Computed values

When the NbTaSc2O8(001) surface (Immm) (thickness t = 6.8 Å) is calculated with PBEsol, the E_vac − E_VBM is 7.07 eV.
We ran PBE0@PBE on the GaAl2InAs3Sb(010) surface (Cm) (thickness t = 10.4 Å) and found that its E_vac − E_VBM is 5.72 eV.
When the ordered Hf0.5Zr0.5O2(100) surface (Pmmn) (thickness t = 7.1 Å) is calculated with PBE0@PBE, the E_vac − E_VBM is 7.39 eV.
We ran HSE06@PBE on a 2D sheet of BiSbSeTe2 (R3m) (2 layers thick) (remark: doubtful) and found that its E_vac − E_VBM is 5.08 eV.
We ran PBE on a (0001) film of SrCd2P2 (about 15 Å thick (on the ordered crystal's own axes), with Mg for the outermost Cd) and found that its E_vac − E_VBM is 3.83 eV.
When the AlBN2(11-20) surface (R3m) (thickness t = 5.7 Å) is calculated with PW91, the E_vac − E_VBM is 5.34 eV.
When the Al3AsSb2(010) surface (Imm2) (thickness t = 6.4 Å) is calculated with PBEsol, the E_vac − E_VBM is 5.14 eV.
When the RbCsGeF6(110) surface (F-43m) (thickness t = 12.7 Å) is calculated with PBE, the E_vac − E_VBM is 8.10 eV.
When a 2D sheet of InSe (R3m) (1L) is calculated with PBEsol+D3, the E_vac − E_VBM is 5.99 eV.
We ran PBE on a 2D sheet of Mo3SeS5 (remark: doubtful) and found that its E_vac − E_VBM is 5.95 eV.
When the A-type Y2O3(0001) surface (thickness t = 17.7 Å) is calculated with LDA, the E_vac − E_VBM is 6.71 eV.
When the (010) surface of SnSiO4 (Cmmm) (16.1 Å film) is calculated with LAK, the E_vac − E_VBM is 7.43 eV.
We ran PBEsol on the (110) surface of zinc-blende GaAs (F-43m) (10.2 Å film) and found that its E_vac − E_VBM is 4.92 eV. Experimentally, the (110) surface of GaAs (F-43m) has an ionisation energy of 5.56 eV ((110) face).
We ran r2SCAN on a sheet of Ga6TeS2Se3 (remark: doubtful) and found that its E_vac − E_VBM is 5.96 eV.
We ran LDA on the ordered Ga0.4Al0.6As(11-20) surface (R3m) (thickness t = 4.1 Å) and found that its E_vac − E_VBM is 5.54 eV.
We ran r2SCAN on the (100) surface of TiWO5 (Pmn21) (3.8 Å film) and found that its E_vac − E_VBM is 7.29 eV.
We ran rSCAN on the corundum-type Ga2O3(0001) surface (thickness t = 6.8 Å) and found that its E_vac − E_VBM is 7.56 eV.
We ran PBE on a (001) slab of ZrO2 (approximately 8 Å thick, with Se on the outermost O sites) and found that its E_vac − E_VBM is 5.83 eV.
When a sheet of SnPtSe2S2 is calculated with HSEsol, the E_vac − E_VBM is 6.06 eV.
We ran PBE on the (110) surface of antifluorite Li2Se (Fm-3m) (4.3 Å film) and found that its E_vac − E_VBM is 5.20 eV.
When a sheet of HfSn2S6 is calculated with PBEsol, the E_vac − E_VBM is 6.79 eV.
We ran PBEsol on the SiC2(11-20) surface (P-3m1) (thickness t = 4.4 Å) and found that its E_vac − E_VBM is 4.79 eV.
We ran PBEsol on the (001) surface of Al4GeO8 (C2/m) (22.7 Å film) and found that its E_vac − E_VBM is 6.66 eV.
When the (110) surface of zinc-blende GaP (F-43m) (15.6 Å film) is calculated with revPBE, the E_vac − E_VBM is 5.27 eV. In the lab, it shows an ionisation energy of 5.98 eV (single crystal, (110) face, 1x1 surface).